BiMnIn2S6 (P21/m, #11) was studied in r2SCAN+rVV10 (remark: without LO-TO splitting), where its highest-frequency Γ mode without LO–TO splitting equals 393 1/cm.
Within r2SCAN+rVV10, TlScTe2 (R-3m) (at 300 K) is found to have a 50% thermal conductivity accumulation frequency at 100 nm grain size of 38 1/cm and a 90% thermal conductivity accumulation frequency at 100 nm grain size of 188 1/cm.